When rock-salt CaO with 4 Mg for Ca in 16 formula units (one quasi-random cell, stress-free, space group Cm, pseudocubic axes a ≤ b ≤ c) is calculated with r2SCAN+rVV10 (remark: not checked against measurements; includes local shifts around the defects), the mean polar displacement of Ca along a is 0.001 Å, the mean polar displacement of Ca along b is 0.001 Å, the mean polar displacement of Ca along c is 0.013 Å and the ionic polarization from formal charges is 3.1 μC/cm².